Computed values

When Hf2V3Pt (R-3m, no. 166) is calculated with r²SCAN, the interband ε_2 at 0.5 eV is 64, the interband ε_2 at 0.75 eV is 64, the interband ε_2 at 1 eV is 50, the interband ε_2 at 1.25 eV is 43, the interband ε_2 at 1.5 eV is 41 and the interband ε_2 at 2 eV is 30.

When Cu2HfGe (Cmcm) is calculated with r²SCAN, the interband ε_2 at 0.5 eV is 20, the interband ε_2 at 0.75 eV is 26, the interband ε_2 at 1 eV is 25, the interband ε_2 at 1.25 eV is 25, the interband ε_2 at 1.5 eV is 24 and the interband ε_2 at 2 eV is 23.

When FeH3 (iron trihydride) (Pm-3m, no. 221) is calculated with r²SCAN, the interband ε_2 at 3 eV is 12 and the interband ε_2 at 5 eV is 8.4.

We ran r²SCAN+rVV10 on BaAg2BiP (P4/nmm, no. 129) and found that its interband ε_2 at 3 eV is 16 and its interband ε_2 at 5 eV is 6.2.

When LaYPdAg (F-43m, no. 216) is calculated with r²SCAN, the interband ε_2 at 0.5 eV is 80, the interband ε_2 at 0.75 eV is 26, the interband ε_2 at 1 eV is 17, the interband ε_2 at 1.25 eV is 12, the interband ε_2 at 1.5 eV is 7.3 and the interband ε_2 at 2 eV is 12.

When LaPd3Al2 (Cmcm, no. 63) is calculated with r²SCAN, the interband ε_2 at 3 eV is 11 and the interband ε_2 at 5 eV is 7.0.

We ran r²SCAN on Y3Ni4Zn2 (Amm2, no. 38) and found that its interband ε_2 at 3 eV is 13 and its interband ε_2 at 5 eV is 5.1.

When Ba2CaBiO5 (Cmc21, no. 36) is calculated with r²SCAN, the interband ε_2 at 0.5 eV is 0.00, the interband ε_2 at 0.75 eV is 0.00, the interband ε_2 at 1 eV is 0.04, the interband ε_2 at 1.25 eV is 0.76, the interband ε_2 at 1.5 eV is 0.57 and the interband ε_2 at 2 eV is 0.36.

When La3Ni3Si (C2/m) is calculated with r²SCAN, the interband ε_2 at 3 eV is 12 and the interband ε_2 at 5 eV is 6.3.

When Tl2Sn2Se3 (C2/m, no. 12) is calculated with r²SCAN+rVV10, the interband ε_2 at 3 eV is 20 and the interband ε_2 at 5 eV is 6.0.

We ran r²SCAN on Rh2Zn3Ga2 (C2/m, no. 12) and found that its interband ε_2 at 3 eV is 18 and its interband ε_2 at 5 eV is 13.

We ran r²SCAN on HfCuSi2 (P4/nmm, no. 129) and found that its interband ε_2 at 0.5 eV is 36, its interband ε_2 at 0.75 eV is 22, its interband ε_2 at 1 eV is 21, its interband ε_2 at 1.25 eV is 22, its interband ε_2 at 1.5 eV is 28 and its interband ε_2 at 2 eV is 21.

We ran r²SCAN on LaRhGa (P4/nmm) and found that its interband ε_2 at 3 eV is 11 and its interband ε_2 at 5 eV is 6.7.

We ran r²SCAN on SrY4In5 (P4/mmm, no. 123) and found that its interband ε_2 at 3 eV is 10 and its interband ε_2 at 5 eV is 5.0.

When Ag5Al7 (Amm2, no. 38) is calculated with r²SCAN, the interband ε_2 at 3 eV is 12 and the interband ε_2 at 5 eV is 2.8.

We ran r²SCAN on RuIr5B4 (C2/m) and found that its interband ε_2 at 0.5 eV is 50, its interband ε_2 at 0.75 eV is 26, its interband ε_2 at 1 eV is 17, its interband ε_2 at 1.25 eV is 15, its interband ε_2 at 1.5 eV is 17 and its interband ε_2 at 2 eV is 14.

We ran r²SCAN on Ti2VC3 (Immm, no. 71) and found that its interband ε_2 at 3 eV is 19 and its interband ε_2 at 5 eV is 11.

We ran r²SCAN on Ba2Rh4InSn (P-3m1, no. 164) and found that its interband ε_2 at 0.5 eV is 67, its interband ε_2 at 0.75 eV is 41, its interband ε_2 at 1 eV is 31, its interband ε_2 at 1.25 eV is 22, its interband ε_2 at 1.5 eV is 15 and its interband ε_2 at 2 eV is 11.

When Ta3C2 (R-3c, no. 167) is calculated with r²SCAN, the interband ε_2 at 3 eV is 14 and the interband ε_2 at 5 eV is 11.

When Mg3RhPd2In3 (P-62m, no. 189) is calculated with r²SCAN, the interband ε_2 at 3 eV is 9.8 and the interband ε_2 at 5 eV is 5.1.

We ran r²SCAN on LuPtGa (Pnma, no. 62) and found that its interband ε_2 at 0.5 eV is 80, its interband ε_2 at 0.75 eV is 51, its interband ε_2 at 1 eV is 34, its interband ε_2 at 1.25 eV is 21, its interband ε_2 at 1.5 eV is 16 and its interband ε_2 at 2 eV is 11.

We ran r²SCAN on Mg5Cu4Ag (P4/mmm, no. 123) and found that its interband ε_2 at 3 eV is 4.1 and its interband ε_2 at 5 eV is 3.0.

When Mg6Ga2N (Fm-3m) is calculated with r²SCAN, the interband ε_2 at 3 eV is 17 and the interband ε_2 at 5 eV is 3.7.

We ran r²SCAN on Ir2CuGa2 (P4/mbm, no. 127) and found that its interband ε_2 at 3 eV is 8.2 and its interband ε_2 at 5 eV is 9.0.